Relaxed structures from a DFT study of SiO2 (P42/mnm); rutile-type structure, in tension along [001]

They can include metastable forms, forms that only their symmetry keeps from distorting, and reference structures, such as a clean host or a free molecule. Many lattices were held, and may come from another functional.

The crystal (SiO2), relaxed in r2SCAN with its tensile strain held at 1% and its other strains free:
{"group": "P4_2/mnm", "cell": {"a": 4.174, "c": 2.696}, "sites": [["O", "4f", 0.1941, 0.8059, 0.5], ["Si", "2a", 0, 0, 0]]}

The crystal (SiO2), relaxed in r2SCAN with its tensile strain held at 2.5% and its other strains free:
{"group": "P4_2/mnm", "cell": {"a": 4.156, "c": 2.736}, "sites": [["O", "4f", 0.1947, 0.8053, 0.5], ["Si", "2a", 0, 0, 0]]}

The crystal (SiO2), relaxed in r2SCAN with its tensile strain held at 5% and its other strains free:
{"group": "P4_2/mnm", "cell": {"a": 4.127, "c": 2.803}, "sites": [["O", "4f", 0.1956, 0.8044, 0.5], ["Si", "2a", 0, 0, 0]]}

The crystal (SiO2), relaxed in r2SCAN with its tensile strain held at 7.5% and its other strains free:
{"group": "P4_2/mnm", "cell": {"a": 4.101, "c": 2.87}, "sites": [["O", "4f", 0.1965, 0.8035, 0.5], ["Si", "2a", 0, 0, 0]]}

The crystal (SiO2), relaxed in r2SCAN with its tensile strain held at 10% and its other strains free:
{"group": "P4_2/mnm", "cell": {"a": 4.077, "c": 2.937}, "sites": [["O", "4f", 0.1974, 0.8026, 0.5], ["Si", "2a", 0, 0, 0]]}

The crystal (SiO2), relaxed in r2SCAN with its tensile strain held at 12.5% and its other strains free:
{"group": "P4_2/mnm", "cell": {"a": 4.055, "c": 3.003}, "sites": [["O", "4f", 0.1985, 0.8015, 0.5], ["Si", "2a", 0, 0, 0]]}

The crystal (SiO2), relaxed in r2SCAN with its tensile strain held at 15% and its other strains free:
{"group": "P4_2/mnm", "cell": {"a": 4.036, "c": 3.07}, "sites": [["O", "4f", 0.1994, 0.8006, 0.5], ["Si", "2a", 0, 0, 0]]}

The crystal (SiO2), relaxed in r2SCAN with its tensile strain held at 17.5% and its other strains free:
{"group": "P4_2/mnm", "cell": {"a": 4.017, "c": 3.137}, "sites": [["O", "4f", 0.2006, 0.7994, 0.5], ["Si", "2a", 0, 0, 0]]}

The crystal (SiO2), relaxed in r2SCAN with its tensile strain held at 20% and its other strains free:
{"group": "P4_2/mnm", "cell": {"a": 4.0, "c": 3.203}, "sites": [["O", "4f", 0.2017, 0.7983, 0.5], ["Si", "2a", 0, 0, 0]]}

The crystal (SiO2), relaxed in r2SCAN with its tensile strain held at 22.5% and its other strains free:
{"group": "P4_2/mnm", "cell": {"a": 3.986, "c": 3.27}, "sites": [["O", "4f", 0.2028, 0.7972, 0.5], ["Si", "2a", 0, 0, 0]]}

The crystal (SiO2), relaxed in r2SCAN with its tensile strain held at 27.5% and its other strains free:
{"group": "P4_2/mnm", "cell": {"a": 3.964, "c": 3.404}, "sites": [["O", "4f", 0.205, 0.795, 0.5], ["Si", "2a", 0, 0, 0]]}

The crystal (SiO2), relaxed in r2SCAN with its tensile strain held at 30% and its other strains free:
{"group": "P4_2/mnm", "cell": {"a": 3.957, "c": 3.47}, "sites": [["O", "4f", 0.2061, 0.7939, 0.5], ["Si", "2a", 0, 0, 0]]}

The crystal (SiO2), relaxed in r2SCAN with its tensile strain held at 25% and its other strains free:
{"group": "P4_2/mnm", "cell": {"a": 3.975, "c": 3.337}, "sites": [["O", "4f", 0.2037, 0.7963, 0.5], ["Si", "2a", 0, 0, 0]]}

The crystal (SiO2), relaxed in r2SCAN with its tensile strain held at 32.5% and its other strains free:
{"group": "P4_2/mnm", "cell": {"a": 3.947, "c": 3.537}, "sites": [["O", "4f", 0.2074, 0.7926, 0.5], ["Si", "2a", 0, 0, 0]]}

The crystal (SiO2), relaxed in PBEsol with its tensile strain held at 1% and its other strains free:
{"group": "P4_2/mnm", "cell": {"a": 4.185, "c": 2.708}, "sites": [["O", "4f", 0.1942, 0.8058, 0.5], ["Si", "2a", 0, 0, 0]]}

The crystal (SiO2), relaxed in PBEsol with its tensile strain held at 2.5% and its other strains free:
{"group": "P4_2/mnm", "cell": {"a": 4.167, "c": 2.748}, "sites": [["O", "4f", 0.1946, 0.8054, 0.5], ["Si", "2a", 0, 0, 0]]}

The crystal (SiO2), relaxed in PBEsol with its tensile strain held at 5% and its other strains free:
{"group": "P4_2/mnm", "cell": {"a": 4.138, "c": 2.815}, "sites": [["O", "4f", 0.1954, 0.8046, 0.5], ["Si", "2a", 0, 0, 0]]}

The crystal (SiO2), relaxed in PBEsol with its tensile strain held at 7.5% and its other strains free:
{"group": "P4_2/mnm", "cell": {"a": 4.111, "c": 2.882}, "sites": [["O", "4f", 0.1961, 0.8039, 0.5], ["Si", "2a", 0, 0, 0]]}

The crystal (SiO2), relaxed in PBEsol with its tensile strain held at 10% and its other strains free:
{"group": "P4_2/mnm", "cell": {"a": 4.087, "c": 2.949}, "sites": [["O", "4f", 0.1969, 0.8031, 0.5], ["Si", "2a", 0, 0, 0]]}

The crystal (SiO2), relaxed in PBEsol with its tensile strain held at 12.5% and its other strains free:
{"group": "P4_2/mnm", "cell": {"a": 4.065, "c": 3.016}, "sites": [["O", "4f", 0.1978, 0.8022, 0.5], ["Si", "2a", 0, 0, 0]]}

The crystal (SiO2), relaxed in PBEsol with its tensile strain held at 15% and its other strains free:
{"group": "P4_2/mnm", "cell": {"a": 4.045, "c": 3.083}, "sites": [["O", "4f", 0.1986, 0.8014, 0.5], ["Si", "2a", 0, 0, 0]]}

The crystal (SiO2), relaxed in PBEsol with its tensile strain held at 17.5% and its other strains free:
{"group": "P4_2/mnm", "cell": {"a": 4.025, "c": 3.15}, "sites": [["O", "4f", 0.1996, 0.8004, 0.5], ["Si", "2a", 0, 0, 0]]}

The crystal (SiO2), relaxed in PBEsol with its tensile strain held at 20% and its other strains free:
{"group": "P4_2/mnm", "cell": {"a": 4.007, "c": 3.217}, "sites": [["O", "4f", 0.2005, 0.7995, 0.5], ["Si", "2a", 0, 0, 0]]}

The crystal (SiO2), relaxed in PBEsol with its tensile strain held at 22.5% and its other strains free:
{"group": "P4_2/mnm", "cell": {"a": 3.992, "c": 3.284}, "sites": [["O", "4f", 0.2014, 0.7986, 0.5], ["Si", "2a", 0, 0, 0]]}

The crystal (SiO2), relaxed in PBEsol with its tensile strain held at 27.5% and its other strains free:
{"group": "P4_2/mnm", "cell": {"a": 3.969, "c": 3.418}, "sites": [["O", "4f", 0.2033, 0.7967, 0.5], ["Si", "2a", 0, 0, 0]]}

The crystal (SiO2), relaxed in PBEsol with its tensile strain held at 30% and its other strains free:
{"group": "P4_2/mnm", "cell": {"a": 3.96, "c": 3.485}, "sites": [["O", "4f", 0.2042, 0.7958, 0.5], ["Si", "2a", 0, 0, 0]]}

The crystal (SiO2), relaxed in PBEsol with its tensile strain held at 32.5% and its other strains free:
{"group": "P4_2/mnm", "cell": {"a": 3.95, "c": 3.552}, "sites": [["O", "4f", 0.2053, 0.7947, 0.5], ["Si", "2a", 0, 0, 0]]}

The crystal (SiO2), relaxed in PBEsol with its tensile strain held at 25% and its other strains free:
{"group": "P4_2/mnm", "cell": {"a": 3.98, "c": 3.351}, "sites": [["O", "4f", 0.2022, 0.7978, 0.5], ["Si", "2a", 0, 0, 0]]}

The crystal (SiO2), relaxed in RPBE with the lattice free:
{"group": "P4_2/mnm", "cell": {"a": 4.272, "c": 2.697}, "sites": [["O", "4f", 0.1922, 0.8078, 0.5], ["Si", "2a", 0, 0, 0]]}

The crystal (SiO2), relaxed in RPBE with its tensile strain held at 1% and its other strains free:
{"group": "P4_2/mnm", "cell": {"a": 4.257, "c": 2.724}, "sites": [["O", "4f", 0.1926, 0.8074, 0.5], ["Si", "2a", 0, 0, 0]]}

The crystal (SiO2), relaxed in RPBE with its tensile strain held at 2.5% and its other strains free:
{"group": "P4_2/mnm", "cell": {"a": 4.236, "c": 2.765}, "sites": [["O", "4f", 0.1933, 0.8067, 0.5], ["Si", "2a", 0, 0, 0]]}

The crystal (SiO2), relaxed in RPBE with its tensile strain held at 5% and its other strains free:
{"group": "P4_2/mnm", "cell": {"a": 4.204, "c": 2.832}, "sites": [["O", "4f", 0.1946, 0.8054, 0.5], ["Si", "2a", 0, 0, 0]]}

The crystal (SiO2), relaxed in RPBE with its tensile strain held at 7.5% and its other strains free:
{"group": "P4_2/mnm", "cell": {"a": 4.175, "c": 2.899}, "sites": [["O", "4f", 0.1957, 0.8043, 0.5], ["Si", "2a", 0, 0, 0]]}

The crystal (SiO2), relaxed in RPBE with its tensile strain held at 10% and its other strains free:
{"group": "P4_2/mnm", "cell": {"a": 4.149, "c": 2.967}, "sites": [["O", "4f", 0.1969, 0.8031, 0.5], ["Si", "2a", 0, 0, 0]]}

The crystal (SiO2), relaxed in RPBE with its tensile strain held at 12.5% and its other strains free:
{"group": "P4_2/mnm", "cell": {"a": 4.125, "c": 3.034}, "sites": [["O", "4f", 0.1981, 0.8019, 0.5], ["Si", "2a", 0, 0, 0]]}

The crystal (SiO2), relaxed in RPBE with its tensile strain held at 15% and its other strains free:
{"group": "P4_2/mnm", "cell": {"a": 4.104, "c": 3.102}, "sites": [["O", "4f", 0.1994, 0.8006, 0.5], ["Si", "2a", 0, 0, 0]]}

The crystal (SiO2), relaxed in RPBE with its tensile strain held at 17.5% and its other strains free:
{"group": "P4_2/mnm", "cell": {"a": 4.085, "c": 3.169}, "sites": [["O", "4f", 0.2006, 0.7994, 0.5], ["Si", "2a", 0, 0, 0]]}

The crystal (SiO2), relaxed in RPBE with its tensile strain held at 20% and its other strains free:
{"group": "P4_2/mnm", "cell": {"a": 4.069, "c": 3.237}, "sites": [["O", "4f", 0.2018, 0.7982, 0.5], ["Si", "2a", 0, 0, 0]]}

The crystal (SiO2), relaxed in RPBE with its tensile strain held at 22.5% and its other strains free:
{"group": "P4_2/mnm", "cell": {"a": 4.055, "c": 3.304}, "sites": [["O", "4f", 0.2031, 0.7969, 0.5], ["Si", "2a", 0, 0, 0]]}

The crystal (SiO2), relaxed in RPBE with its tensile strain held at 27.5% and its other strains free:
{"group": "P4_2/mnm", "cell": {"a": 4.033, "c": 3.439}, "sites": [["O", "4f", 0.2058, 0.7942, 0.5], ["Si", "2a", 0, 0, 0]]}

The crystal (SiO2), relaxed in RPBE with its tensile strain held at 30% and its other strains free:
{"group": "P4_2/mnm", "cell": {"a": 4.025, "c": 3.506}, "sites": [["O", "4f", 0.2072, 0.7928, 0.5], ["Si", "2a", 0, 0, 0]]}

The crystal (SiO2), relaxed in RPBE with its tensile strain held at 25% and its other strains free:
{"group": "P4_2/mnm", "cell": {"a": 4.042, "c": 3.371}, "sites": [["O", "4f", 0.2043, 0.7957, 0.5], ["Si", "2a", 0, 0, 0]]}
